Computed values

| Compound | Case | Functional | Remark | Theoretical band gap E$_{g}$ of the undoped host [eV] |
|---|---|---|---|---|
| cubic BN (F-43m) doped with Mg on 3.12% of the B sites (2.7×10²¹ cm⁻³) | neutral dopants on a regular lattice, r2SCAN cell of the dopant-free crystal, SOC off | r2SCAN | not checked against measurements | 4.990 |